{"compound": "HgZn3S4", "space_group": "P3m1", "system": "+2% biaxial strain in the (0001) plane", "method": "GW (G0W0@r2SCAN)", "computed minimum direct band gap [eV]": 1.936}
{"compound": "OsAsSe", "space_group": "P21/c", "method": "SCAN0", "computed minimum direct band gap [eV]": 2.813}
{"compound": "CClAs", "space_group": "I4mm", "method": "HSE06+D3", "computed minimum direct band gap [eV]": 4.232, "second-order elastic constant C11 [GPa]": 2.51, "second-order elastic constant C12 [GPa]": 3.50, "second-order elastic constant C13 [GPa]": 1.99, "second-order elastic constant C33 [GPa]": 4.55, "second-order elastic constant C44 [GPa]": -0.88}
{"compound": "La2Zr2O7", "space_group": "Fd-3m, cubic", "system": "-2% isotropic strain within the (001) plane", "method": "HISS", "computed minimum direct band gap [eV]": 6.381}
{"compound": "Zn8SeTe7", "space_group": "Pmm2", "method": "PBEsol", "computed minimum direct band gap [eV]": 1.029}
{"compound": "Zn7S5SeTe", "space_group": "R3m, rhombohedral", "method": "HSE06", "computed minimum direct band gap [eV]": 1.208}
{"compound": "CsRbK2Pt2Te4", "space_group": "C2, monoclinic", "method": "optB88-vdW", "computed minimum direct band gap [eV]": 1.216}
{"compound": "CaLu2O4", "space_group": "Fd-3m, cubic", "method": "PBEsol", "computed minimum direct band gap [eV]": 3.647}